| Formula | Symmetry | Case | Functional | Remark | Result |
|---|---|---|---|---|---|
| MoC | P-6m2 | vacancy-assisted silver migration, C sublattice, paired with V_C, rich limits at the elemental references or the onset of spontaneous vacancy formation, other compounds not considered | RPBE on r2SCAN geometries | the same calculation in r2SCAN missed its lab check; an upper bound; diffusion in real samples may be far faster | Q with thermal equilibrium vacancies (Mo-rich limit) 3.47 eV; Q with thermal equilibrium vacancies (C-rich limit) 3.83 eV |
| the reaction Ir(CH2CHCH2)3* → Ir(CH2CHCH2)2(CH2CHCH)* + H* on Ir(211) precovered with 7.7 CO per nm² | - | 1.82 nm² cell | harmonic transition-state theory on rev-vdW-DF2 | this method missed its lab check on clean surfaces' barriers; may be too fast, as any rise to the separated fragments isn't counted | lg(k_fwd/s⁻¹) at 200 °C 6.4; lg(k_fwd/s⁻¹) at 300 °C 7.5; lg(k_fwd/s⁻¹) at 400 °C 8.3 |
| bare Ni(111) surface | - | N atom (in C6H18N3Ti; bonded to 2 C and Ti, and to Ni of the surface) of the adsorbed product of the step Ti(NMe2)4 → Ti(NMe2)3* + NMe2*, adsorption density 1.20 nm⁻² | RPBE ΔSCF on r2SCAN+rVV10 geometries | not checked against measurements; the product may have lower forms | N 1s BE shift vs. N bonded to 2 C and Ti in Ti(NMe2)4(g) (adsorbate-free surface WF added) 0.48 eV |
| the product complex of the gas-phase abstraction Nb(CH3O)5 + OH → Nb(CH3O)4(HCHO) + H2O | - | doublet | ωB97M-V//ωB97X-D3(BJ) | not checked against measurements | enthalpy change from the free reactants at 298 K -148.7 kJ/mol |
| reaction Cu(Me-amd)* → Cu* + Me-amd* on Al/Cu-terminated θ-CuAl2(101) | - | Me-amd: N,N'-dimethylacetamidinate | rev-vdW-DF2 | this method puts whole depositions too far uphill | reaction energy with each species adsorbed separately 0.11 eV |
| NbP | I41md | suspended (112)-oriented film, 0.66 nm in thickness,, 6 atomic layers thick, inequivalent surfaces, Nb-terminated top covered by an ordered hydrogen overlayer at 3.4 atoms nm⁻² | r²SCAN | - | adsorbate height h_H measured from the film's topmost atom 1.01 Å; smallest H adatom–Nb nearest-neighbour separation 1.94 Å |
| solid C9H27B3N6 (SMILES CN(C)B1N(C)B(N(C)C)N(C)B(N(C)C)N1C) | - | molecular crystal, space group P-1, Z = 2 in the primitive cell | PBE0-D4//rev-vdW-DF2 | the same calculation in rev-vdW-DF2 missed its lab check on differences between like compounds | molar sublimation enthalpy Δ_subH_m(298 K) 91.9 kJ/mol |
| atomic F adsorbed as a layer on the Si-terminated (10-12) face of TaSi2 | - | F coverage of 9.8 atoms/nm² | BEEF-vdW on rescaled rev-vdW-DF2 geometries | the same calculation in rev-vdW-DF2 missed its lab check on pure metals; the layer reconstructs the surface, and other reconstructions may be lower; metastable, as a structure with a displaced host atom lies lower | mean adsorption energy per F atom, F taken from gaseous HF minus ½ H2, negative if exothermic -1.12 eV |
| reaction NH* + O* → OH* + N* on Si-terminated CoSi2(111) precovered with 9.9 N per nm² | - | in-plane cell area 1.12 nm² | optB88-vdW//rev-vdW-DF2 | the same calculation in rev-vdW-DF2 missed its lab check on clean surfaces' barriers; the surface itself rearranges; the layer rearranges into a higher form than its reference, and a lower one may exist; the program warned about an electronic state; may include a further rebuilding of the surface | reverse activation barrier from the separately adsorbed products 0.47 eV |
| wurtzite GaN | - | complex of substitutional tin on the gallium site and a gallium vacancy (Sn_{Ga}–V_{Ga}), charge +1, spin 3/2, about Cs symmetry, nucleus: Ga with 4 N at 1.93 to 1.94 Å, 1.94 Å from the atom with the most spin, mean of 2 alike | DD-PBE0 on HSE06 geometries | the ground state is unsure | ⁶⁹Ga quadrupolar coupling constant CQ 9.52 MHz; Voronoi spin population of the atom -0.001 electrons |
| an extra Pt atom in amorphous InGaZnO4 | - | charge +2, mean over cells | PBEsol on r2SCAN geometries | not checked against measurements; a learned potential made the glass | Em (10 Å, from lowest-energy site) 3.09 eV |
| shorted metal-ferroelectric-metal structure of Pca2_1 Hf0.5Zr0.5O2(001) with N-terminated TiN(111) as top and bottom electrodes | - | monodomain ordered-alloy film 8 cation layers thick, rock-salt TiN strained into registry with it, atomically sharp interfaces, cubic fluorite taken as zero polarization, O added to the top interface at 1/2 per outermost cation, Pup state (toward the top electrode) | PBEsol on r2SCAN+rVV10 geometries | not checked against measurements; an electrode reconstructed; an electrode reconstructed in the reference capacitor | top-interface n-type SBH change from its stoichiometric value -1.48 eV |